DFT results

| Compound | Space group | System | Method | Remark | Defect formation energy [eV] |
|---|---|---|---|---|---|
| NbW3S3Se5 | P3m1 | neutral S vacancy (site 1 of 3), 36-atom cell, from the pure elements | r²SCAN+rVV10 | - | 3.94 |
| NbMoN2 | Pmma | neutral Mo vacancy, 32-atom cell, from the pure elements | HSE06 | doubtful: it includes the strain energy of another functional's geometry | 1.66 |
| HgZn3S3Se | R3m | neutral Se-on-S antisite (site 5 of 6), 48-atom cell, from the pure elements | PBEsol | - | 0.28 |
| GaAlNP | Pmn21 | neutral Al interstitial, 32-atom cell, from the pure elements | MS-B86bl | doubtful: it includes the strain energy of another functional's geometry | 2.88 |
| ordered PdTe1.5Se0.5 | P21 | neutral Pd vacancy (next to 2 Se and 4 Te), 24-atom cell, from the pure elements | PET-OMat-S (machine-learned potential) | doubtful: it includes the strain energy of another functional's geometry | 0.83 |
| ZnTa2N4 | Fd-3m | neutral Ta vacancy, 28-atom cell, from the pure elements | r2SCAN | - | 11.68 |
| TiCuAl2 | P1 | neutral Cu vacancy, 36-atom cell, from the pure elements | r2SCAN | - | 1.27 |
| Rh3Cu5 | R-3m | neutral N interstitial, 32-atom cell, Rh-rich | r²SCAN+D3(BJ)-ATM | - | 0.56 |
| NbFeIr2 | P4/mmm | neutral Fe-on-Ir antisite, 32-atom cell, from the pure elements | r2SCAN | - | 1.01 |
| Ga4P2AsSb | P-4m2 | neutral antisite As on the Ga sublattice (next to 2 P and 2 Sb), 32-atom cell, from the pure elements | r2SCAN | - | 2.11 |
| Mg2CdZn5O8 | R3m | neutral Mg-on-Zn antisite (site 2 of 5), 48-atom cell, from the pure elements | LDA | doubtful: it includes the strain energy of another functional's geometry | -2.15 |
| La6In2NO | Fm-3m | neutral C interstitial, 40-atom cell, from the pure elements | LDA | doubtful: it includes the strain energy of another functional's geometry | 1.04 |
| K2AuSb | Cmcm | neutral Au-on-K antisite, 32-atom cell, from the pure elements | PET-OMat-S (machine-learned potential) | - | 0.74 |
| YSc2Pt9 | P4/mmm | neutral Pt vacancy (site 4 of 4), 24-atom cell, from the pure elements | HSE06 | doubtful: it includes the strain energy of another functional's geometry | 1.79 |
| SrHfB2C2 | P-3m1 | neutral C vacancy, 24-atom cell, from the pure elements | PBEsol | - | 3.10 |
| ordered ZnS0.25Se0.75 | Cm | neutral Se vacancy (site 2 of 3), 32-atom cell, from the pure elements | LDA | doubtful: it includes the strain energy of another functional's geometry | 3.73 |
| Ta3Mo | Immm | neutral Mo vacancy, 36-atom cell, Ta-rich | SOGGA | doubtful: it includes the strain energy of another functional's geometry | 3.37 |
| LiBa2PtO6 | Fm-3m | neutral Li vacancy, 40-atom cell, from the pure elements | r2SCAN | - | 5.09 |
| Sc2TiPt9 | P4/mmm | neutral Pt vacancy (site 3 of 4), 24-atom cell, from the pure elements | PET-OMat-S (machine-learned potential) | - | 2.11 |
| ordered Sn0.6Ge0.1Si0.3 | R3m | neutral antisite Sn on the Si sublattice (next to 1 Ge and 3 Si), 30-atom cell, from the pure elements | PET-OMat-S (machine-learned potential) | - | -0.62 |
| double perovskite Ca2MnWO6 | - | neutral antisite W on the Mn sublattice, 40-atom cell, from the pure elements | HSE06 | not the ground state; doubtful: it includes the strain energy of another functional's geometry | 3.29 |
| In3P2As | P63mc | neutral P vacancy (site 1 of 2), 36-atom cell, from the pure elements | PBEsol | doubtful | 2.41 |
| TaMoCo5Al | Amm2 | neutral Co vacancy (site 3 of 3), 32-atom cell, from the pure elements | r2SCAN | - | 0.85 |
| Sr2ScSbO6 | C2/m | neutral O vacancy (4-fold site), 30-atom cell, from the pure elements | r2SCAN | - | 4.51 |
| LaPtSbO6 | P312 | neutral Sb interstitial, 54-atom cell, from the pure elements | r²SCAN+D3(BJ) | - | 2.52 |
| spinel MgIn2Se4 | - | neutral Se vacancy, 28-atom cell, from the pure elements | MACE-MPA-0 (machine-learned potential) | - | 2.08 |
| Pb2Sn2SeTe3 | R-3m | neutral Se vacancy, 32-atom cell, from the pure elements | WC | doubtful: it includes the strain energy of another functional's geometry | 2.52 |
| La2Pd2PAsO2 | P4mm | neutral antisite As on the P sublattice, 32-atom cell, from the pure elements | HSE06 | doubtful: it includes the strain energy of another functional's geometry | 0.05 |
| In2GaAl3Sb6 | P-4m2 | neutral In vacancy, 24-atom cell, from the pure elements | r2SCAN | - | 2.97 |
| Ba2CuBiO6 | I4/mmm | neutral Bi vacancy, 40-atom cell, from the pure elements | MACE-MPA-0 (machine-learned potential) | doubtful: it relaxed to a cell whose proportions differ from the given one's by over 8% | 6.12 |
| CuIn2Bi2 | C2/c | neutral In interstitial, 30-atom cell, from the pure elements | r²SCAN+SOC | doubtful: it includes the strain energy of another functional's geometry | 1.17 |
| Sr2MgZn4Si3 | P-4m2 | neutral Sr vacancy, 30-atom cell, from the pure elements | PBEsol | - | 3.15 |